At the r2SCAN+rVV10 with HSE06 band edges level, the Os(10-10)–ML SnS2 interface (remark: the sheet didn't stay whole; this method failed a lab check: a barrier's change between two contacts, against spectra) shows an electron Schottky barrier of 0.835 eV and a hole Schottky barrier of 1.629 eV.